{"compound": "Au3Pt13Zr4 (001) surface", "space_group": "Pmm2, no. 25", "method": "r²SCAN", "surface energy γ [J/m²]": 1.23}
{"compound": "Sn2Pd2Ir2Hf4SbAs (40-1) surface", "space_group": "C2, no. 5", "method": "r²SCAN", "surface energy γ [J/m²]": 1.86}
{"compound": "Y3PON4 (100) surface", "space_group": "I4/mcm, no. 140", "method": "r²SCAN", "surface energy γ [J/m²]": 1.90}
{"compound": "hcp cobalt (0001) surface", "method": "r²SCAN", "surface energy γ [J/m²]": 2.18, "experiment": "Co (β (HCP), P63/mmc): mean surface energy = 2.1 J/m²"}
{"compound": "CdZn4Te5", "space_group": "P3m1", "system": "(11-20) surface", "method": "r²SCAN+rVV10", "surface energy γ [J/m²]": 0.36}
{"compound": "Cu2MgSiTe3S", "space_group": "Cm", "system": "(110) surface", "method": "r²SCAN+rVV10", "surface energy γ [J/m²]": 0.53}
{"compound": "GaInS3 (0001) surface", "space_group": "R3m, no. 160", "method": "r²SCAN+rVV10", "remark": "may be polar", "surface energy γ [J/m²]": 0.23}
{"compound": "TaGaBa2O6 (0001) surface", "space_group": "P6_3mc, no. 186", "method": "r²SCAN", "surface energy γ [J/m²]": 1.30}
{"compound": "ZrInAgF8 (110) surface", "space_group": "C2/c, no. 15", "method": "r²SCAN", "surface energy γ [J/m²]": 0.37}
{"compound": "Mg27TeSe26 (110) surface", "space_group": "F-43m, no. 216", "method": "r²SCAN", "surface energy γ [J/m²]": 0.53}
{"compound": "Ta3ZnBa3KN8 (10-2) surface", "space_group": "P2_1/c, no. 14", "method": "r²SCAN", "surface energy γ [J/m²]": 1.12}
{"compound": "Os4Ca2BaSi4 (001) surface", "space_group": "I4mm, no. 107", "method": "r²SCAN", "surface energy γ [J/m²]": 0.25}